RuNiCu2 in P4/mmm
functional: PET-OMat-S (machine-learned potential)
lowest zone-center optical phonon frequency (negative if imaginary): 164.4 cm⁻¹

WSSe, nanosheet, -0.75% biaxial strain in its plane
functional: GFN1-xTB (tight binding)
lowest zone-center optical phonon frequency (negative if imaginary): 214.2 cm⁻¹

α-SnO in P4/nmm, +2.4% biaxial strain in the (001) plane
functional: PBE+D3
lowest zone-center optical phonon frequency (negative if imaginary): 101.0 cm⁻¹

Nb3WO8 in P2/m
functional: PET-MAD-S 1.6 (machine-learned potential)
lowest zone-center optical phonon frequency (negative if imaginary): 80.64 cm⁻¹